- TaZrN2 in P6_3/mmc, (10-10) facet: DFT (r2SCAN) E_surf 1.97 J/m²
- Cu2AgO4 in P2_1/c, (11-1) facet: DFT (r2SCAN) E_surf 0.86 J/m²
- chalcopyrite SnBeAs2 in I-42d, (112) facet: DFT (r2SCAN) (remark: may be polar) E_surf 0.88 J/m²
- Al2Be3C3 in Cm, (40-1) facet: DFT (r2SCAN) E_surf 1.36 J/m²